Formula  Case  Method  Remark  C 1s BE shift relative to C bonded to 3 H and C in isolated gas-phase IPA, 2-atom average [eV]
dehydrated amorphous SiO2 with strained, exposed Si sites and 1.4 free OH/nm²  C atom (bonded to 3 H and C; 0.9 Å above the adsorbate-free surface's top heavy atom) of intact adsorbed iPrOH, coverage 0.69 per nm²  HSE06 ΔSCF on r2SCAN+rVV10 geometries  not checked against measurements; one small patch, and a learned potential made the glass; the surface is metastable, as it has a lower form; at best metastable, as a reacted form is lower  0.61